DFT results

Pd2Al3 [P-3m1], vacancy–N defect pair (V_Al–N_i), vacancy on the 2d Al site, in a hole beside the vacant site by DFT-PBEsol (remark: not checked against measurements; a lower pair with a displaced host atom isn't counted; only metastable, as the same atoms are lower as a pair) => formation energy relative to that of N's most stable site (extreme Pd-rich limit, where a native defect costs no energy) 2.20 eV, formation energy relative to that of N's most stable site (extreme Al-rich limit, where a native defect costs no energy) 3.38 eV, formation energy relative to that of N's most stable site (chemical potentials midway between their two extremes) 2.62 eV
AuAl2 [Fm-3m], interstitial N next to a vacancy of Al by DFT-PBEsol (remark: not checked against measurements; a lower pair with a displaced host atom isn't counted; only metastable, as the same atoms are lower as a pair) => formation energy relative to that of N's most stable site (extreme Au-rich limit, where a native defect costs no energy) 0.69 eV, formation energy relative to that of N's most stable site (extreme Al-rich limit, where a native defect costs no energy) 2.65 eV, formation energy relative to that of N's most stable site (chemical potentials midway between their two extremes) 1.34 eV
Al8Mo3 [C2/m], N at an interstitial site, cell with β = 101° by DFT (r2SCAN) (remark: not checked against measurements) => formation energy relative to that of N's most stable site (extreme Al-rich limit, where a native defect costs no energy) 0.30 eV
Al2Ti [Cmmm], vacancy–N defect pair (V_Al–N_i), vacancy on the 2d Al site, in a hole beside the vacant site, with the a axis shorter than b by RPBE (remark: not checked against measurements) => formation energy relative to that of N's most stable site (extreme Al-rich limit, where a native defect costs no energy) 1.69 eV, formation energy relative to that of N's most stable site (extreme Ti-rich limit, where a native defect costs no energy) 0.99 eV, formation energy relative to that of N's most stable site (chemical potentials midway between their two extremes) 1.34 eV
Ru [P6_3/mmc], vacancy–N defect pair (V_Ru–N_i) by DFT-PBEsol (remark: not checked against measurements) => formation energy relative to that of N's most stable site 1.72 eV
CuAl [C2/m], interstitial N next to a vacancy of Al, vacancy on the 4i Al site whose nearest neighbor is Cu at 2.50 Å, cell with β = 125° by DFT-PBEsol (remark: not checked against measurements; a lower pair with a displaced host atom isn't counted; only metastable, as the same atoms are lower as a pair) => formation energy relative to that of N's most stable site (extreme Cu-rich limit, where a native defect costs no energy) 1.77 eV, formation energy relative to that of N's most stable site (extreme Al-rich limit, where a native defect costs no energy) 2.70 eV, formation energy relative to that of N's most stable site (chemical potentials midway between their two extremes) 2.24 eV